## low-density amorphous InGaZnO₄ (5.24 g/cm³), O atom (bonded to 2 In and 2 Ga at 1.89 to 2.63 Å), no defects, quench #4
r²SCAN with semicore states results
remark: such values missed their lab check; a learned potential made the glass
¹⁷O quadrupole coupling constant (C_Q): 2.54 MHz

## hydrogen at the Σ7 (321)[-111] symmetric tilt grain boundary in fcc copper, one impurity atom per 0.96 nm²
RPBE results
remark: only its sign in r2SCAN was checked against measurements
Rice-Wang change in work of separation per solute atom, solute left in its as-cleaved position (negative if embrittling): -0.51 eV

## bare Ru(0001), reaction Ru(C6H6)(chd) → C12H13Ru* + H* (by C-H scission; Ru(C6H6)(chd) = (benzene)(1,3-cyclohexadiene)ruthenium) at a full inhibitor layer of aniline (bound by aniline → C6H6N* + ½ H2; 1.9 per nm²), 1.57 nm² cell
r²SCAN+rVV10 results
remark: a spectator ligand has slipped on or left its metal; an unconfirmed saddle
interatomic distance between the reacting carbon and hydrogen atoms at the transition state: 1.30 Å
interatomic distance between the reacting hydrogen and ruthenium atoms at the transition state: 1.77 Å
interatomic distance between the reacting carbon and ruthenium atoms at the transition state: 2.20 Å

## SiO₂(101) (α-cristobalite, 4.9 single silanols/nm²), band of the bend of OH bonded to Si (the 2nd highest in wavenumber of 3 such; one mode per cell) at the reacting site after the step O-H* + SiMe2(NMe2)2 → O-SiMe2(NMe2)* + HNMe2, 1.6 nm² supercell
rev-vdW-DF2 results
remark: such values missed their lab check in r2SCAN+rVV10; the product may have lower forms
harmonic wavenumber: 1042 cm^-1

## Mo substituted at the Ta position in non-crystalline Ta₃₆Si₁₄N₅₀, average over sites
r2SCAN meta-GGA results
remark: not checked against measurements; a learned potential made the glass; only 1 site gave a value
substitutional defect formation energy (bulk Mo and bulk Ta reservoirs): 0.67 eV

## Ni solute atom at the [1-10]-axis Σ3 symmetric tilt CSL boundary on the (111) plane of bcc Mo, one impurity atom per 0.69 nm²
DFT (PBEsol) results
remark: the same calculation in r2SCAN missed its lab check
segregation energy at the most stable site, relative to a substitutional site in bulk Mo (negative = favorable segregation): -1.49 eV

## ferroelectric orthorhombic hafnium dioxide, F substituting for O (F(O)), 3-fold Hf-coordinated O site, mean distance 2.10 Å, total magnetic moment 1 μB for q = 0 and 0 μB for q = -1, metastable configuration for q = 0
HISS results
remark: one charge is never the lowest (negative U)
offset ΔQ of the potential energy curve minima for charge states 0 and -1: 5.60 amu^½ Å
maximum atomic displacement between charge states 0 and -1: 0.45 Å

## diamond cubic elemental silicon in Fd-3m, N in an interstitial position (Nᵢ), M_tot = 1 μ_B at q = 0, M_tot = 0 μ_B at q = -1, metastable state at q = -1
HISS results
remark: such values missed their lab check
emission bandwidth at 0 K for hole capture by a center of charge -1: 0.18 eV

## a 3-atom Au cluster on bare θ-TaN(0001), ending in Ta, lowest flat-lying form
DFT (PBEsol) results
minimum intra-cluster Au-Au bond length: 2.91 Å
d_min(Ta_surf): 2.67 Å
net Bader charge of the cluster: -1.89 e
cluster net spin magnetic moment from Hirshfeld analysis: 0.0 Bohr magnetons
adhesion energy from a single-point free-cluster reference at the supported geometry (positive if bound): 10.61 eV

## trisilicon tetranitride, Si primary knock-on atom (PKA), beta-Si₃N₄ lattice, 182-atom simulation box at 0 K, single 39.1 eV recoil event from a site 4-fold coordinated by N, roughly 3° off [11-20], 25° off head-on with a bonded neighbor, N atom 1.6 Å along and 0.7 Å off the launch line
r²SCAN molecular dynamics results
number of N lattice sites left unoccupied: 1
number of Si lattice sites left unoccupied: 0.00
number of surviving interstitials, off-site atoms and antisites: 2
number of atoms that replaced another atom of the same element: 1
final PKA displacement: 0.9 Å

## Si₂Cl₆/OH:4H-SiC(0001), with each top-layer Si bonded to a single OH, molecular adsorbate, areal density 1.02 nm⁻²
RPBE-D3//r²SCAN+rVV10 results
remark: not checked against measurements; an idealized termination
adsorption energy E_ads (negative = exothermic): -0.45 eV

## free-standing (110) slab of tetragonal (P42/nmc) ZrO₂ with 6 cation layers, Miller indices referred to a 3.6 × 3.6 × 5.2 Å cell, 2 HCl adsorbed per 26 Å² surface cell on each side
r²SCAN+rVV10 results
remark: not checked against measurements; it may have no barrier to the lower form; sensitive to the arrangement of H; only metastable; the k-mesh can miss a band edge
electron affinity E_vac − EC (bulk EC, avg. of both faces): 4.39 eV

## B diffusion along the Σ3(111)[1-10] symmetric tilt GB in bcc W
DFT (PBEsol) results
remark: the same calculation in r2SCAN missed its lab check
B interstitial migration barrier along [1-10]: 2.57 eV
B interstitial migration barrier along [11-2]: 2.57 eV

## RuI adsorbed on CsCl-type RuSi(110) with Ru/Si termination
optB88-vdW//rev-vdW-DF2 results
remark: the same calculation in rev-vdW-DF2 missed its lab check
E_f [reference phases: Ru(s), HI(g), H₂(g)]: -0.21 eV

## N* on Ir(111) with 3.9 pre-adsorbed C* per nm², 1.03 nm² surface supercell
rev-vdW-DF2 results
remark: the search may have missed a lower arrangement of the layer
minimum adsorbate–surface N–Ir distance: 1.97 Å

## niobium subnitride in P-31m, Ru substituting for Nb (Ru(Nb))
RPBE on r²SCAN geometries results
remark: not checked against measurements
solution energy of Ru relative to bulk Ru and bulk Nb: 2.02 eV